compound & case & method & remark & removal energy at the easiest site found, with any ligands taken from the surface [eV] \\
\hline
Cu(100) slab, initially bare, with H surface coverage of 15.8 atoms per square nanometre & removal of one surface atom as Cu(g), 1.01 nm² cell & rev-vdW-DF2//r²SCAN+rVV10 & not checked against measurements; a rebuilt layer, which a real surface needn't reach; an upper bound & 3.41 \\